r2SCAN+rVV10 shifted to the HSE06 gap gives C23H32N4 (P1, no. 1) a n(0) of 1.77, an ε_∞ of 3.12, a n(589 nm) of 1.82, an optical anisotropy Δn in the long-wavelength limit of 0.161, a Δn(589 nm) of 0.183 and an Abbe no. of 17.
r2SCAN predicts that Ba2 In1 Pt3 Sn4 (P-4m2, no. 115) has a theoretical density of 9.52 g/cc.
r2SCAN predicts that Li6 Na1 O6 Sb1 (R-3m, no. 166) has a Sb 5s orbital occupancy per atom of 0.7, a centroid of the occupied Sb 5s PDOS (E_VBM = 0) of -7.10 eV, a Sb 5p orbital occupancy per atom of 1.1, a centroid of the occupied Sb 5p PDOS (E_VBM = 0) of -3.94 eV, an O 2p orbital occupancy per atom of 5.3 and a centroid of the occupied O 2p PDOS (E_VBM = 0) of -1.67 eV.
r2SCAN+rVV10 gives C8H4CuN4NiS4 (P4_2/mmc, no. 131) a bulk modulus of 22.4 GPa.
r2SCAN predicts that Ag2 Al13 (P-1, no. 2) has an Ag 4d orbital occupancy per atom of 9.7, a normalized first moment of the occupied Ag 4d projected density of states about E_F of -6.06 eV, an Al 3p orbital occupancy per atom of 2.1 and a normalized first moment of the occupied Al 3p projected density of states about E_F of -4.48 eV.
HSE06 predicts that ordered Cs0.5Li0.5HgCl3 (R-3, no. 148) has a computed direct band gap of 3.92 eV, a computed band-gap energy (incl. SOC) of 3.86 eV and a computed smallest direct gap including spin–orbit coupling (SOC) of 3.88 eV.
r2SCAN predicts that Cr1 Mn1 Rh1 Zn1 (F-43m, no. 216) has a J_s of 0.045 T and a spin polarization at the Fermi level of 52 %.
r2SCAN+rVV10 gives P3 Sc1 Sr3 (Pnma, no. 62) a pressure derivative of the band gap of -13.0 meV/GPa, a computed volume deformation potential of the band gap a_V of 0.60 eV, a computed volume deformation potential of the minimum direct band gap of 1.27 eV and a bulk modulus of 45.9 GPa.
r2SCAN predicts that Sc2MgAu (P4/mmm) has a formation energy per atom of -0.47 eV per atom.
r2SCAN gives Ir1 Ni1 Ta1 Zn1 (I-4m2, no. 119) a Ta 5d contribution to N(E_F) in states per eV per Ta atom of 0.20, a Ni 3d contribution to N(E_F) in states per eV per Ni atom of 0.21, an Ir 5d contribution to N(E_F) in states per eV per Ir atom of 0.080 and a Zn 3d contribution to N(E_F) in states per eV per Zn atom of 0.005.
r2SCAN+rVV10 predicts that Se6 Ta2 W1 (C2/m, no. 12) has a ⟨ε_2^inter⟩ (800–2500 nm) of 9.4.
r2SCAN gives Au3 Ca2 Ga1 (Fmmm, no. 69) a L* of 79, a CIE 1976 a* coordinate of 1, a b* coordinate in CIELAB colour space of -2 and a C* value in CIELAB color space of 2.
r2SCAN predicts that ordered Zr0.5Ti0.5Ir (Cmcm, no. 63) (remark: metallic, and in good metals electrons carry most of the heat) has a Pugh ratio (K/G) of 3.23, a longitudinal speed of sound of 4.75 km/s, a transverse acoustic velocity of 2.22 km/s, a mean acoustic wave velocity of 2.50 km/s, a Debye temperature θ_D of 292 K and a minimum lattice contribution to the thermal conductivity of 0.78 W/mK.
r2SCAN+rVV10 gives Ag3 Bi3 Mn1 Se8 (R-3m, no. 166) an Ag 4d orbital occupancy per atom of 9.8, a normalized first moment of the occupied Ag 4d projected density of states about E_F of -3.79 eV, a Bi 6s orbital occupancy per atom of 2.0, a normalized first moment of the occupied Bi 6s projected density of states about E_F of -10.63 eV, a Bi 6p orbital occupancy per atom of 2.4 and a Mn 3d orbital occupancy per atom of 5.3.
r2SCAN gives Ce1 H1 P1 (P6_3/mmc, no. 194) a conduction-band effective mass of 2.00 mₑ.
r2SCAN gives Au1 Ca8 In2 (C2/m, no. 12) a formation energy per atom of -0.43 eV per atom.
r2SCAN gives Mg1 Ni6 Y12 (Im-3, no. 204) a magnetic moment on the nickel atom of 0.06 μ_B.
r2SCAN+rVV10 predicts that Ga2 Se2 Te1 (Cc, no. 9) has a computed bandgap energy of 1.65 eV.
r2SCAN+rVV10 predicts that Ba2 Pd3 Sb4 Sc1 (P-4m2, no. 115) has a L* of 69, a CIE 1976 a* coordinate of -2, a b* coordinate in CIELAB colour space of -2 and a C* value in CIELAB color space of 3.
r2SCAN+U+rVV10 shifted to the HSE06 gap predicts that F4 S1 W1 (Pca2_1, no. 29) has a refractive index along the a axis at 589 nm of 1.99, a refractive index for 589 nm light polarised parallel to the b-axis of 1.76 and a RI at 589 nm (along c) of 2.06.
r2SCAN predicts that Cu2 Pd8 Zr1 (C2/m, no. 12) has a minimum Pd–Cu interatomic distance of 2.64 Å and a minimum Zr–Pd interatomic distance of 2.72 Å.
r2SCAN+rVV10 predicts that Pb1 Sn1 Te2 (R-3m, no. 166) has an electron DOS effective mass of 0.43 mₑ, an effective conduction band density of states (300 K) of 7e+18 cm⁻³, a ΔE to next CB of 0.25 eV, an effective mass (holes) of 0.082 mₑ, a valence band DOS mass of 0.23 mₑ and a hole effective density of states (Nv) at 300 K of 2.8e+18 cm⁻³. Experiment gives Pb0.50Sn0.50Te (alloy, NaCl type, Fm-3m) a hole mass of 0.385 m_e (4.5e+20 carriers per cm³, 77 K, susceptibility mass, p-type, Drude fit, infrared reflectivity).
r2SCAN+rVV10 gives Bi1 Cs1 I6 K2 (R3, no. 146) a Bi 6p orbital occupancy per atom of 2.2, an I 5p orbital occupancy per atom of 5.5 and a centroid of the occupied I 5p PDOS (E_VBM = 0) of -0.72 eV.
r2SCAN predicts that Ba2 Ge4 Pd3 Zn1 (P-4m2, no. 115) has a formation energy per atom of -0.61 eV per atom.